Within PBEsol+DMFT, the point defect Zn_Cr (site 1 of 2) in Cr2 Mn1 Se6 Ti1 (R3) (1 out of 6) is found to have a largest local d moment surviving at long times in the paramagnet of 4.527 μ_B and a largest instantaneous d-shell moment m_inst of 4.586 μ_B.
Within DFT-PBEsol, Al4 Ca2 Pd5 Pt1 (Cmmm) is found to have a V/N of 17.4 Å3/atom.
Ca1 Hf1 La2 O6 (P2₁/c) was studied in DFT-PBEsol, where its compression modulus equals 141 GPa.
the Ca1 Zn5 Zr4(101) surface (P4/mmm) (thickness t = 13.2 Å) was studied in hybrid DFT (HSE06), where its vacuum work function equals 3.63 eV.
Within DFT (r2SCAN), the Ge4 Sn3(001) surface (C2/m) (12.8 Å layer with hydrogen surface passivation) is found to have an excess energy per unit surface area vs. the bulk and free H₂ molecules of 0.484 J/m^2.
The point defect Pd_Zn in zinc metavanadate (ZnV₂O₆) (C2) (1 out of 4) was studied in DFT-PBEsol (remark: doubtful: this method may have relaxed the cell to another structure than the given one), where its lattice constant a equals 9.795 Å, its b lattice parameter equals 3.580 Å, its lattice constant c equals 6.792 Å, its average nearest-neighbor distance at the 4-coordinate dopant site equals 1.967 Å and its change in cell volume per atom equals -1.827 %.
Al1 Ca2 Sc2 Se6 (C2/m) was studied in DFT-PBEsol, where its density of electronic states g(E) within roughly 0.4 eV on either side of the Fermi level equals 0.344 states/eV per atom, its G_VRH equals 34.00 GPa, its modulus of elasticity (Hill average) equals 83.42 GPa, its frequency of the highest optical mode at Γ in the computed cell equals 294.8 cm-1, its mixing enthalpy with respect to C2/m Ca₂Sc₃Se₆ and C2/m Ca₂Al₃Se₆ equals 7.518 meV per atom and its Poisson's ratio (Voigt–Reuss–Hill average) equals 0.227.
Within TASK, the Mg2 N2 Zn1(110) surface (I4/mmm) (thickness t = 13.3 Å) is found to have a conduction band minimum below the vacuum level of 2.53 eV.
Ga4 In1 Sb5 (Imm2) was studied in hybrid DFT (HSE06) (remark: doubtful), where its n at 589 nm equals 4.699 and its extinction coefficient k at 589 nm equals 1.334.
Within hybrid DFT (HSE06), a film, in (101̄0) orientation, of Gd1 Pd1 Sb1 (≈8-Å-thick layer) is found to have a net magnetic moment μ of 2.33 Bohr magnetons per atom.
In1 Si1 Te3 (C2/m) was studied in rVV10, where its V/N equals 32.7 Å3/atom.
Within SOGGA, the (11-20) surface of Mo3RuCo2Si3 (P3m1) (7.9 Å film) is found to have a density of electronic states g(E) within roughly 0.2 eV on either side of the Fermi level of 0.624 states/eV per atom.
The neutral point defect Auᵢ in Al4 Au4 Ba3 (I4̄2m) (33-site supercell) was studied in TASK, where its density of electronic states g(E) within roughly 0.4 eV on either side of the Fermi level equals 0.459 states/eV per atom.
Within r2SCAN-L, the point defect Ni_Mg in Mg2 O1 Sc6 (Fm3̄m) (1 out of 8) (remark: doubtful: it includes the strain energy of another functional's geometry) is found to have a substitution energy of 0.09 eV.
Within DFT-PBEsol, Au4 Y1 Zn3 (R3̄m) (remark: without LO-TO splitting) is found to have a highest optical phonon frequency at Γ of 184 cm-1.
Within r2SCAN50+SOC, Cd1 S6 Te2 Zn7 (Cm) is found to have a calculated maximum gap around the Fermi energy of 4.137 eV and a calculated energy gap between occupied and unoccupied states of 4.137 eV.
The neutral point defect Cᵢ in Cu1 Ti3 (Pm3̄n) (32-site supercell) was studied in DFT (r2SCAN), where its maximum host-atom displacement Δr_max equals 0.441 Å.
Within DFT (LDA), Ca2PdIn (P4/mmm) is found to have a density of electronic states g(E) within roughly 0.2 eV on either side of the Fermi level of 0.495 states/eV per atom and a ⟨v_F⟩ of 6.463 10⁵ m/s.
bismuth niobate (BiNbO₄) (P1̄) was studied in DFT-PBEsol, where its heat of formation equals -2.18 eV atom⁻¹.
The (11-20) surface of RhCo2Al4 (R-3m) (10.2 Å film) was studied in DFT-PBEsol, where its vacuum work function equals 4.79 eV.
The (010) surface of RbAgH2Br4 (I222) (8.1 Å film) was studied in HISS, where its calculated minimum direct energy gap equals 5.172 eV.
As1 Ca1 Pt1 (P6̄m2) was studied in hybrid DFT (HSE06) (remark: doubtful: it includes the strain energy of another functional's geometry), where its heat of formation equals -1.13 eV atom⁻¹.
The point defect Fe_Pd (site 2 of 4) in Pd9 Te1 Y2 (P4/mmm) (1 out of 36) was studied in PET-OMat-S (machine-learned potential), where its substitution energy equals 1.59 eV.
A nanosheet of Ge1 S3 Sn1 (P2₁/c) (2L) was studied in r2SCAN+rVV10, where its hole eff. mass (directional harmonic avg.) equals 0.743 mₑ.
The (112̄0) facet of lutetium oxyselenide (Lu₂O₂Se) (P6₃/mmc) (thickness t = 7.4 Å) was studied in DFT (r2SCAN), where its ionization energy equals 5.25 eV.
Within DFT (r2SCAN), Au1 Cu1 Mg3 Y2 (Amm2) is found to have a heat of formation of -0.35 eV atom⁻¹.
C4 Nb1 Zr4 (I4/m) was studied in DFT-PBEsol, where its V/N equals 13.7 Å3/atom.
Within DFT-PBEsol, the neutral point defect V_Ir (site 1 of 5) in Hf3 Ir12 Sc1 (P4/mmm) (32-site supercell) is found to have a density of electronic states g(E) within roughly 0.4 eV on either side of the Fermi level of 0.827 states/eV per atom.
Co1 Mg2 O6 W1 (R3) was studied in r2SCAN0, where its calculated maximum gap around the Fermi energy equals 4.744 eV, its calculated energy gap between occupied and unoccupied states equals 4.744 eV and its maximum site-projected spin moment equals 2.691 μ_B.
The point defect Te_I in H2 I1 Na1 (P2₁/m) (1 out of 8) was studied in HSE06+D3(BJ), where its calculated maximum gap around the Fermi energy equals 3.347 eV, its calculated energy gap between occupied and unoccupied states equals 1.178 eV, its total magnetization of the cell equals 1 μ_B and its maximum site-projected spin moment equals 0.566 μ_B.
Within DFT (r2SCAN), the Ga2 P1 Sb1(112̄0) surface (P3m1) (thickness t = 6.1 Å) is found to have a conduction band minimum below the vacuum level of 4.50 eV.
Within hybrid DFT (HSE06), Ge substituting for Al (site 1 of 2) in GaAl4As3Sb2 (I-4m2) (1 in 20) (remark: doubtful: it includes the strain energy of another functional's geometry) is found to have a substitution energy of 1.82 eV.